Simulation summary

[PBE] TaNb5O15 (space group P1) (remark: doubtful: it includes the strain energy of another functional's geometry): alloy formation enthalpy from the Cm parent compounds Ta2O5 and Nb2O5 = -2.651 meV atom⁻¹
[PBE] Ta5NbO15 (space group #1) (remark: doubtful: it includes the strain energy of another functional's geometry): alloy formation enthalpy from the Cm parent compounds Ta2O5 and Nb2O5 = 2.075 meV atom⁻¹
[LAK] Ta4Nb2O15 (space group #8) (remark: doubtful: it includes the strain energy of another functional's geometry): alloy formation enthalpy from the Cm parent compounds Ta2O5 and Nb2O5 = 2.048 meV atom⁻¹